DFT results

Compound  Space group  Functional  Electron-phonon coupling constant λ  Electrons' mean free path at 300 K [nm]
LaPdGa  C2/m  r2SCAN  0.667  3.451